Simulation summary

Within r2SCAN+rVV10, copper rhenium chloride (Cu2ReCl6) (P21/c) is found to have a heat of formation of -0.77 eV atom⁻¹.